According to TPSS, Ge substituting for Sb in InAlNSb (R3m) (1 in 7) (remark: doubtful) has a DOS within ~0.4 eV of EF of 0.226 states/eV per atom. According to PBE, the (11-20) surface plane of ordered Sc0.5In0.5N (P3m1) (thickness t = 5.3 Å) has a calculated band gap Eg of 1.0 eV. At the rev-vdW-DF2 level, a two-dimensional (2D) nanosheet of CrPS4 (C2/m) (2L) shows an ionization energy of 5.8 eV. At the PBE0@PBE level, a (10-10) slab of GaN (thickness ~8 Å, Al replacing the outermost Ga atoms) shows an ionization energy of 6.7 eV. According to PET-OMat-S (machine-learned potential), the neutral nitrogen vacancy (V_N) (next to 3 Si) in N8Si3Zr3 (R3) (vs. pure elements, 28 atoms/cell) has a formation energy of 4.0 eV. At the HSE06@PBE level, a zinc dopant on a cadmium site (Zn_Cd) (next to 3 S and 1 Se) in ordered CdS0.5Se0.5 (P3m1) (1 of 18 replaced) shows a calculated largest spacing between adjacent energy levels near the Fermi level of 1.691 eV and a calculated energy separation between the highest filled and lowest empty states of 1.691 eV. At the PBE level, GeN4O2Si2Zr (P1) shows a hole eff. mass (directional harmonic avg.) of 3.043 m₀ and an energy of mixing ΔE_mix (reference states: GeSiN2O and ZrSiN2O, both in space group Cc) of 37.81 meV atom⁻¹. At the optB88-vdW level, the (110) surface plane of rock salt ClLi (Fm-3m) (thickness t = 3.6 Å) shows a specific surface energy of 0.5 J m⁻².